Crystal	Case	Method	Remark	Result
Cu(hfac)(vtms) adsorbed on Al-terminated θ-CuAl2(001) precovered with 21.9 Cu per nm²	1.83 nm² cell, hfac: hexafluoroacetylacetonate, vtms: vinyltrimethylsilane, SiC5H12	rev-vdW-DF2	the surface itself rearranges; the layer rearranges into a lower form than its reference; it may split as it lands; the layer is metastable	maximum O–C bond distance in the adsorbate 1.28 Å; d(Cu–O) in the adsorbate 2.10 Å; maximum C–F bond distance in the adsorbate 1.37 Å
BH2OC(CF3)(CHC(CF3)(O)) adsorbed on the Rh (111) facet	-	rev-vdW-DF2	a bond is so stretched that an adsorbate may be little more than its pieces; some starts fell apart, so it may be short-lived	maximum O–C bond distance in the adsorbate 1.41 Å; maximum C–C bond distance in the adsorbate 1.54 Å; maximum C–F bond distance in the adsorbate 1.36 Å